Simulation summary

Compound & Symmetry & Method & Energy above hull [meV/atom] & Cohesive energy [eV/atom] & Density [g/cm³] \\
\hline
C₅H₁₀Ag₂N₄S₂ & P2/c & r2SCAN+rVV10 & 178 & 4.14 & 2.59 \\